Simulation summary

## BiSc2SbS4 (C2, monoclinic)
HSE06 hybrid DFT results
remark: doubtful: the cell and its end members may not have kept one structure
energy of mixing from ScBiS2 and ScSbS2 in the C2/c structure: -0.975 meV/atom